DFT results

When the NiCuAl(110) surface (F4̄3m, cubic) (3.9 Å thin film) is calculated with DFT-PBE, the density of states within about 0.2 eV of the Fermi level is 0.452 states/eV per atom.
We ran DFT-PBE on a neutral Sn-on-S antisite in shandite-type Ni3Sn2S2 (R-3m) (28-atom cell) and found that its density of states within about 0.4 eV of the Fermi level is 0.530 states/eV per atom.
When the (100) surface of TiVCo2Si2 (Pmn21) (3.6 Å film) is calculated with DFT (LDA) (remark: doubtful: it includes the strain energy of another functional's geometry), the surface energy is 2.89 J/m2.
We ran DFT (LDA) on the B₂NP(112̄0) surface (R3m, rhombohedral) (7.2 Å thin film) and found that its electron affinity is 5.10 eV.
We ran rVV10 on a neutral missing Se atom (v_Se) (next to 3 Sb) in a sheet of GeSb₂Se₂Te₂ (periodic cell with 28 atoms) (remark: doubtful) and found that its ionization energy is 5.89 eV.
We ran r2SCAN+rVV10 on the (010) surface of Nb4CN (P21/m) (6.2 Å film) and found that its density of states within about 0.2 eV of the Fermi level is 0.778 states/eV per atom.
When Fe₄Ni (Fmmm, orthorhombic) is calculated with EAM (force field) (remark: without LO-TO splitting), the highest zone-center phonon frequency is 400 cm-1.
We ran DFT-PBE on the ordered In₀.₂₅Ga₀.₇₅As(010) surface (Cm, monoclinic) (4.1 Å thin film) (remark: doubtful: it includes the strain energy of another functional's geometry) and found that its surface energy is 0.39 J/m2.
When the Cd₂Hg₃ZnTe₆(010) surface (Cm, monoclinic) (13.5 Å thin film) is calculated with WC, the electron affinity is 3.85 eV.
When C incorporated on the N sublattice (C_N) (site 5 of 6) in GaAl₅N₆ (P3m1, trigonal) (16.7% C doping) is calculated with DFT-PBE, the lattice constant a is 3.144 Å, the lattice constant c is 15.59 Å, the mean distance from the doped site to its 4 nearest neighbours is 2.013 Å and the change in volume per atom is 2.849 %.
We ran DFT (LDA) on ZrTiC (R3m, rhombohedral) (remark: doubtful: it includes the strain energy of another functional's geometry) and found that its formation energy is -0.65 eV/atom.
When the Sn₂GeSeTe₂(010) surface (P2₁/m, monoclinic) (8.7 Å thin film) is calculated with DFT-PBE, the surface energy is 0.17 J/m2.